According to DFT (PBEsol), FeCr3Mo2 (space group R-3m) has a DOS near E_F (about ±0.2 eV) of 1.459 states/eV per atom.
At the r²SCAN+rVV10 level, Al2Zr5 (space group C2/m) (under 6 GPa) shows a DOS near E_F (about ±0.2 eV) of 0.822 states/eV per atom.
According to vdW-DF-cx, Sn8AgCu (space group C222) has a DOS near E_F (about ±0.2 eV) of 0.472 states/eV per atom.
At the r2SCAN meta-GGA level, CuIr2Mg3 (space group Cmmm) shows a DOS near E_F (about ±0.2 eV) of 0.224 states/eV per atom.
At the DFT-LDA level, IrCo2 (space group P-6m2) (at the lattice parameters of Ru2Ir) shows a DOS near E_F (about ±0.2 eV) of 1.418 states/eV per atom, a spin polarization P close to the Fermi level of -11.90 % and a largest local spin magnetic moment μ_spin of 1.762 Bohr magnetons.
At the MS-PBEl level, BiMgAg (space group C2/m) shows a DOS near E_F (about ±0.2 eV) of 0.170 states/eV per atom.
According to HISS+SOC, La2PdSi (space group Amm2) has a DOS near E_F (about ±0.2 eV) of 0.235 states/eV per atom and a Fermi velocity averaged over the Fermi surface of 2.728 10⁵ m/s.
According to r²SCAN+SOC, CdLiRbF6 (space group P312) (remark: doubtful: a missing or small moment may come from starting with too little spin, or none) has a DOS near E_F (about ±0.2 eV) of 1.090 states/eV per atom.
At the MS0 level, Al2PtLi (space group Fm-3m) shows a DOS near E_F (about ±0.2 eV) of 0.234 states/eV per atom and a Fermi velocity averaged over the Fermi surface of 10.29 10⁵ m/s.
According to WC, GaTiCa (space group P4/nmm) has a DOS near E_F (about ±0.2 eV) of 0.863 states/eV per atom.
At the DFT (PBEsol) level, FeRhCoSi (space group F-43m) (+2% uniaxial strain along [001]) shows a DOS near E_F (about ±0.2 eV) of 1.246 states/eV per atom, a Fermi velocity averaged over the Fermi surface of 2.193 10⁵ m/s, a spin polarization P close to the Fermi level of -65.79 %, a largest local spin magnetic moment μ_spin of 2.823 Bohr magnetons, a strain energy of -2.945 meV per atom and a uniaxial stress (tension positive) of -2.891 GPa.
At the r2SCAN meta-GGA level, 1T-tantalum(IV) telluride (space group P-3m1) shows a DOS near E_F (about ±0.2 eV) of 0.580 states/eV per atom and a Fermi velocity averaged over the Fermi surface of 5.151 10⁵ m/s.